Computed values

1. Si₃H₈(ads) → SiH₃SiH₂SiH₂(ads) + H(ads) on NiSi(010) (Ni/Si termination, b < a < c): harmonic transition-state theory on rev-vdW-DF2 (remark: this method missed its lab check on barriers; the barrier may be too low, as DFT didn't follow the whole path) lg(k_rev/s⁻¹) at 300 °C, site-normalised, unit coverages 7.3, common logarithm of the reaction probability per molecule striking the surface from the gas at 300 °C 0.0
2. wurtzite GaN with Lu on 8.33% of the cation sites, (0001) film at -3% biaxial strain, one quasi-random Ga44Lu4N48 cell: DFT-r2SCAN (remark: the same calculation in r2SCAN+rVV10 missed its lab check) ordinary component of the high-frequency dielectric tensor, E ⊥ c 5.35, ε∞,∥ 5.71
3. the reaction Al(C2H5)2Cl* → Al(C2H5)2* + Cl* on Al-terminated θ-CuAl2(001): RPBE//rev-vdW-DF2 activation energy from the adsorbed reactant 0.30 eV, Ea,app (from the gas-phase reactant) -0.20 eV
4. hydroxylated monoclinic HfO2(-111), with 2.3 terminal OH and 2.3 bridging OH per nm², Si atom (bonded to 3 O and C, and to O of the surface) of intact adsorbed Si(nPr)(OMe)3, coverage 0.76 per nm²: r²SCAN on r²SCAN+rVV10 geometries ground-state QTAIM charge of Si 3.08 e, atoms-in-molecules (AIM) charge on Si with the core vacancy present and its charge counted 2.80 e, change in adsorbate Bader electron population from the ground state to the core-hole state (overestimates electron transfer) 0.31
5. H2 adsorbed on TiN(111), with a full layer of O in the places of the next N, coverage 1.08 per nm², intact: rev-vdW-DF2 (remark: not checked against measurements; an idealized termination) adsorption energy E_ads (negative = exothermic) -0.05 eV
6. polar orthorhombic Hf₀.₅Zr₀.₅O₂ (space group Pca2_1) with 12.5% of the cations replaced by Gd and 12.5% by Nb, stress-free, one quasi-random Hf12Zr12Gd4Nb4O64 cell: r²SCAN+rVV10 ρ 8.007 g/cc, effective polar phonon frequency 287 cm⁻¹
7. gaseous Ti(OMe), name: methoxotitanium: PBE0-D3(BJ)//ωB97X-D3(BJ) (remark: not checked against measurements; a ground state's spin is unsure) vertical ionisation energy (VIE) 6.27 eV, adiabatic ionization energy 6.11 eV, VEA 0.55 eV, EA_adiab 0.61 eV
8. perovskite SrTiO3 with 1 Ca for Ti and 1 O vacancy in 8 formula units, lowest arrangement found, stress-free, space group P1, pseudocubic axes a ≤ b ≤ c: r²SCAN+rVV10 (remark: not checked against measurements; omits the quantum motion that keeps real SrTiO3 non-polar; includes local shifts around the defects) average polar shift of Ti in the a direction 0.025 Å, b component of the average Ti polar displacement 0.061 Å, average Ti polar off-centering along c 0.061 Å
9. α-cristobalite SiO2(101) with 4.9 single silanols per nm², reaction O-Si(nPr)Cl2* + H2O → O-SiCl2(OH)* + C3H8 (co-reactant's ligand exchange; following O-H* + Si(nPr)Cl3 → O-Si(nPr)Cl2* + HCl; the grafted Si is bonded to one O of the surface), 1.63 nm² cell: RPBE//r²SCAN+rVV10 (remark: not checked against measurements) precursor-state adsorption energy before reaction (negative = bound) -0.44 eV, E(separated products) − E(separated reactants) -1.26 eV, reaction energy ΔE, separated reactants → separated products, at the most favorable site found -1.38 eV, E(adsorbed products) − E(separated reactants), before desorption -1.11 eV, desorption energy of the gas-phase product -0.15 eV
10. Sn₅Sr₃ (Cmcm, orthorhombic), r2SCAN structure, axes b < a < c: HSE06 + Boltzmann transport with a constant mean free path (remark: not checked against measurements) transverse ordinary magnetoresistance Δρ/ρ0 (three-axis mean, B × mean free path = 100 T·nm) 3.3 %, transverse ordinary magnetoresistance Δρ/ρ0 (three-axis mean, B × mean free path = 1000 T·nm) 86 %, orbital Δρ/ρ (B ∥ I, three-axis average, Bℓ = 100 T nm) 1.8 %, orbital Δρ/ρ (B ∥ I, three-axis average, Bℓ = 1000 T nm) 33 %
11. dissociation of gas-phase OsO₂Cl⁺ into OsOCl⁺ and O: ωB97M-V//ωB97X-D3(BJ) (remark: not checked against measurements; a ground state's spin is unsure) dissociation energy (T = 0 K) 5.16 eV
12. gaseous AsO2Br, name: bromodioxoarsenic: binary-encounter-Bethe (BEB) theory on Hartree-Fock orbitals with an ωB97M-V threshold (remark: not checked against measurements) electron-impact ionisation rate coefficient for Maxwellian electrons at kT = 2 eV 8.6e-17 m³/s, electron-impact ionisation rate coefficient for Maxwellian electrons at kT = 3 eV 1e-15 m³/s, electron-impact ionisation rate coefficient for Maxwellian electrons at kT = 5 eV 8.4e-15 m³/s, electron-impact ionisation rate coefficient for Maxwellian electrons at kT = 10 eV 5.1e-14 m³/s
13. gas-phase reaction RuF3 → RuF2 + F: a collision-limit estimate on r²SCAN-D4//PBE0-D3(BJ) with Lindemann falloff (remark: not checked against measurements; spin-orbit coupling is treated only roughly) lg(k_upper / s⁻¹) at 300 °C, 100 Pa of N₂ -18.0
14. β-Ga₂O₃, arsenic on the oxygen site (As_O), threefold (two tetrahedral Ga neighbors) O site, charge +1, no free-carrier scattering, averaged over directions: PBEsol (partly with r²SCAN force constants) + T-matrix and Boltzmann transport (remark: the same calculation in r2SCAN missed its lab check on dopants that give free carriers; the defect's scattering is probably a little low) concentration of defects at which the phonon thermal conductivity at 300 K falls by 10% 2.7e+19 cm^-3, concentration of defects at which the phonon thermal conductivity at 300 K falls by 50% 4.8e+20 cm^-3
15. the gas-phase dissociation POI2 → PI2 + O: PBE0-D3(BJ)//ωB97X-D3(BJ) (remark: not checked against measurements) bond dissociation energy at 0 K 4.80 eV
16. reduced-density amorphous InGaZnO₄ (ρ = 5.53 g cm⁻³), O atom (neighbours Ga at 1.83 Å (which has 4 O), In at 2.03 Å (6 O), In at 2.13 Å (5 O); 3.92 Å from the defect) at interstitial H (charge -1; as H on metal; nearest metals Ga at 1.5 Å, Ga at 2.5 Å, Ga at 2.6 Å, Zn at 3.2 Å and Ga at 3.4 Å): HSE06 on r²SCAN geometries (remark: such values missed their lab check; a learned potential made the glass; usually not the lowest form at this charge; includes a lasting rearrangement of the glass) ¹⁷O C_Q 4.67 MHz, quadrupole asymmetry parameter η 0.50
17. Al₃Ta(110)-Al surface carrying an atomic C adlayer, 1.4 nm² cell: RPBE//rev-vdW-DF2 (remark: not checked against measurements; the surface itself rearranges) mean formation energy per adsorbate at 9.3 per nm², against CH₄(g) and H₂(g) 2.47 eV, mean formation energy per adsorbate at 10.0 per nm², against CH₄(g) and H₂(g) 2.47 eV
18. gaseous VF4, name: vanadium tetrafluoride: PBE0-D3(BJ)//ωB97X-D3(BJ) (remark: not checked against measurements; a structure keeps a stray imaginary mode) vertical ionisation energy (VIE) 11.03 eV, adiabatic ionization energy 10.56 eV, VEA 2.15 eV, EA_adiab 2.98 eV
19. gas-phase dissociative electron attachment e⁻ + GeMe3Cl → GeMe3⁻ + Cl: ωB97M-V//ωB97X-D3(BJ) (remark: not checked against measurements) Eth (thermochemical, 0 K) 3.29 eV
20. the reaction BH2I* → BH2* + I* on Cu(111): r²SCAN+rVV10//rev-vdW-DF2 (remark: the same calculation in rev-vdW-DF2 missed its lab check; no saddle, as the path falls straight to the products; a reactant or product has no intact minimum) highest energy on the proposed pathway, relative to the vapour-phase reactant -1.85 eV
21. baddeleyite-type TiO2 with 4 Zr for Ti in 8 formula units, one quasi-random cell, stress-free: HSE06 on r²SCAN+rVV10 geometries (remark: not checked against measurements; functionals give different forms of the baddeleyite-type cell; these methods wrongly put other TiO2 phases below rutile; the baddeleyite-type cell's phonons weren't tested) total energy with respect to the rutile phase -67.2 meV per formula unit
22. polar orthorhombic (Pca21) Hf0.5Zr0.5O2 with Gd on 6.25% of the cation sites and compensating vacancies on 1.56% of the O sites, clamped to the polar phase's (001) plane at -3% biaxial strain, in its own lowest orientation, one quasi-random Hf15Zr15Gd2O63 cell: r²SCAN+rVV10 (remark: not checked against measurements) shortest pseudocubic lattice parameter 4.906 Å, intermediate pseudocubic lattice parameter 5.111 Å, maximum pseudocubic lattice parameter 5.329 Å
23. Hf(NEtMe)4 adsorbed on hydroxylated bixbyite Y2O3(111), with 3.1 bridging OH per nm², coverage 0.52 per nm², intact: r²SCAN+rVV10 (remark: at best metastable, as a reacted form is lower in r2SCAN+rVV10; a bond of the surface opens) q_ads (Bader, net) -0.15 e, adsorption-induced vacuum level shift 0.23 eV
24. gas-phase dissociative ionization e⁻ + AlMe2(NMe2) → AlMe(NMe2) + CH3⁺ + 2 e⁻: ωB97M-V//ωB97X-D3(BJ) (remark: not checked against measurements) Eth (thermochemical, 0 K) 13.43 eV
25. H-transfer step from adsorbed SiH₃F to the Ir(211) surface, SiH₃F* → SiH₂F* + H*: rev-vdW-DF2 (remark: this method missed its lab check; it probably has a faster way to split; no saddle was found on the path) peak energy of the proposed reaction pathway with respect to the adsorbed reactant 0.01 eV, highest energy on the proposed pathway, relative to the vapour-phase reactant -0.32 eV
26. gas-phase dissociation disilazane → NSi2H6 + H: CCSD(T)//ωB97X-D3(BJ) (remark: not checked against measurements) bond dissociation energy at 0 K 4.71 eV
27. anatase TiO₂ supercell of 8 formula units with 2 La and 1 W substituting for Ti, lowest arrangement found, stress-free, space group P1, the ideal anatase cell's axes a ≤ b, single domain at 0 K and fixed strain: DFT (LDA) (remark: the same calculation in r2SCAN+rVV10 missed its lab check; the anatase cell is probably only metastable; the anatase cell is partly reconstructed) a-axis large-signal dielectric constant κ for a ±1 MV/cm field swing 38.4, induced polarization P_ind (1 MV/cm, E ∥ a, stiffer sense) 3.15 μC/cm2, ESD at 1 MV/cm along a (stiffer bias polarity) 1.51 J/cm³, induced dipole moment per unit volume along a at 1 MV/cm (softer bias polarity) 3.48 μC/cm2, energy storage density (ESD) at 1 MV/cm in the softer of the ±a directions 1.73 J/cm³
28. reaction GeF₂Br⁺(g) → GeF₂(g) + Br⁺(g): ωB97M-V//ωB97X-D3(BJ) (remark: not checked against measurements) dissociation energy (T = 0 K) 3.46 eV
29. aqueous cleavage of the Sn-O bond of Sn(CH3)(OH)2-OSn(OH)2CH3 (a cluster model of a tin-oxo resist) by H2PO4⁻, 3 further explicit waters, etchant at 1 mol/L, a path on which the metal first binds the new group: ωB97M-V/C-PCM//B3LYP-D4 (remark: this method missed its lab check; the change with temperature is unreliable; the metal has fewer neighbors than in many solids, so may react far more easily than its film; the metal may hold too few waters; ωB97M-V's barriers on metals are below measured ones; forms with a further bridge, which can be much lower, were left out) log10(k_Eyring/s⁻¹) per bond at 80 °C with 1 mol/L etchant 6.8, log10(k_Eyring/s⁻¹) per bond at 160 °C with 1 mol/L etchant 8.0
30. an isolated pair of neutral Mn and Nb atoms, lowest electronic state found, relative to the separate atoms: scalar-relativistic ωB97M-V (remark: not checked against measurements) interatomic potential at 0.25 Å 10463.8 eV, interatomic potential at 0.3 Å 6893.9 eV, interatomic potential at 0.35 Å 4586.5 eV, interatomic potential at 0.4 Å 3189.8 eV, interatomic potential at 0.45 Å 2289.0 eV, interatomic potential at 0.5 Å 1673.2 eV
31. coherently strained Ir film on bare ZrN(100), 2 monolayers: r²SCAN+rVV10 (remark: a stack has a lower form in a 2×2 cell) vacuum level relative to the Fermi level 5.28 eV, shortest adlayer–N(substrate) interatomic distance, first adlayer 2.08 Å, average Bader charge of the first-layer atoms -0.18 e, absolute value of the Hirshfeld-projected spin moment per atom, top layer 0.42 μB, d-band center (εd) of the topmost layer relative to EF -2.06 eV
32. single gas-phase pair of neutral Zn and Hf atoms, lowest electronic state found: scalar-relativistic r²SCAN excitation energy from the lowest to the next electron configuration found at 1.3 Å 0.33 eV, excitation energy from the lowest to the next electron configuration found at 1.4 Å 0.32 eV, excitation energy from the lowest to the next electron configuration found at 1.5 Å 0.30 eV, excitation energy from the lowest to the next electron configuration found at 1.6 Å 0.31 eV, excitation energy from the lowest to the next electron configuration found at 1.8 Å 0.22 eV, excitation energy from the lowest to the next electron configuration found at 2.2 Å 0.14 eV